Formula & System & Functional & Remark & Result \\
\hline
gas-phase formation of W(CH₃S)F₅ and HF from WF₆ and CH₃SH by protonolysis & - & PW6B95-D3(BJ)//ωB97X-D3(BJ) & the same calculation in ωB97M-V missed its lab check on activation energies & singlet TS enthalpy relative to isolated reactants (T = 298 K) 86.5 kJ mol⁻¹ \\
the gas-phase protolysis BBrF2 + HF → BF3 + HBr & - & CCSD(T)//ωB97X-D3(BJ) & the same calculation in ωB97M-V missed its lab check on activation energies; its basis overbinds saddles with such heavy atoms, so the barrier is probably too low & singlet TS enthalpy relative to isolated reactants (T = 298 K) 46.1 kJ mol⁻¹ \\
gas-phase abstraction Rh(EtCp)(chd) + H → Rh(cyclo[CH2CHCHCHCHCH])(EtCp) + H2 & chd: 1,3-cyclohexadiene & r2SCAN-D4//ωB97X-D3(BJ) & the same calculation in ωB97M-V missed its lab check on activation energies & activation enthalpy ΔH‡ at 298 K for the doublet pathway from isolated reactants -22.6 kJ mol⁻¹ \\
gas-phase formation of Ru(OOH)F₄ and HF from RuF₅ and H₂O₂ by protonolysis & - & r2SCAN-D4//ωB97X-D3(BJ) (ωB97X-V for some structures) & the same calculation in ωB97M-V missed its lab check on activation energies & ΔH‡ for the quartet channel at T = 298 K referenced to the isolated reactants 25.5 kJ mol⁻¹ \\